First-principles data

MACE-MPA-0 (machine-learned potential) run on BiLuO₃ [I4/mcm] finished: energy of formation = -1.84 eV/atom